Computed values

According to vdW-DF3-opt2, Hf2NbTc3 intermetallic in P4/mmm, tetragonal has a density of 12.37 g/cm3, a formation energy ΔEcp relative to the most competing phases of 1 meV atom⁻¹ and an electronic density of states at the Fermi level N(EF) of 0.85 per eV per atom. According to DFT-r2SCAN, ordered Cd0.75Zn0.25O in Pmn21, orthorhombic has a K0 of 116 GPa. According to DFT-r2SCAN, the (11-20) surface plane of LuCu4In intermetallic in P63mc, hexagonal has an electron work function of 4.2 eV. At the Meep, on r2SCAN level, YPd2Si2 (yttrium palladium silicide) in I4/mmm, tetragonal shows a wire-grid polarizer extinction ratio at 248 nm of 27.4 dB and a wire-grid transmittance T at λ = 248 nm of 44 %. At the DFT-PBEsol level, WAl4 intermetallic in Cmmm, orthorhombic shows a volume per atom of 18 Å³ per atom. According to DFT-r2SCAN, pyrochlore Ca2Sb2O7 has a magnetic moment per atom of 0.0 Bohr magnetons per atom. According to Boltzmann equation in r2SCAN+U, with Mg's mass set to 63.5, CuMg2V2O8 in P21/c (temperature: 300, mass of: Mg, mass: 63.5) (remark: without scattering by spins) has a κ_lat,b(300 K) from r²SCAN+U BTE calculations with the mass of one atomic species changed of 6.63 W/mK and a c-axis lattice thermal conductivity at 300 K from the Boltzmann transport equation in r2SCAN+U with the atomic mass of one element modified of 5.65 W/mK. At the r2SCAN+rVV10, averaged at 300 K level, ScInSe3 in Cmc21 shows a ⟨mh*⟩ of 0.64 m0. At the DFT-r2SCAN level, CaLa2Bi2 in I4/mmm shows a K0 of 46 GPa. At the r2SCAN+U, with HSE06's ε∞ level, CuMnO2 (copper manganese oxide) in C2/m, monoclinic shows a static dielectric constant κ of 9. According to r2SCAN+rVV10, ordered SnTe0.8S0.2 in R3m, rhombohedral has a volume per atom of 30 Å³ per atom. At the DFT-r2SCAN level, InMg2SbO6 in R3, rhombohedral shows a largest eigenvalue of κ_lat (r2SCAN, phonon BTE, T = 300 K) of 12.32 W/mK. At the DFT-r2SCAN level, HgGa4As4S in R3m shows a density of 5.78 g/cm3, a formation energy ΔEcp relative to the most competing phases of 13 meV atom⁻¹ and a cohesion energy of 3.05 eV/atom. According to DFT-HSE06, Ga4GeSb2Te in I-42m, tetragonal has a calculated energy band gap of 0.9 eV. At the G0W0 from r2SCAN (with r2SCAN's spin-orbit coupling added) level, Mg2ZnS3 in Cmc21 shows a calculated direct QP gap (G₀W₀+SOC) of 4.92 eV and a calculated offset of the smallest direct gap above the band gap in G0W0 with SOC of 0.00 eV. At the rev-vdW-DF2 level, LaGeBi in Cmcm shows an E_form of -0.8 eV/atom.